{"compound": "HfO2 film on the GaAs(110) substrate", "system": "model's 36 Ga atoms bonded to four As in the GaAs in a stack", "method": "PBEsol on HSE06 geometries", "remark": "atoms' shifts narrowly missed their lab check; one small model of the interface", "mean initial-state Ga 2p binding-energy shift (relative to the mean line inside the GaAs) [eV]": -0.01, "lowest initial-state Ga 2p binding-energy shift (relative to the mean line inside the GaAs) [eV]": -0.13, "highest initial-state Ga 2p binding-energy shift (relative to the mean line inside the GaAs) [eV]": 0.14}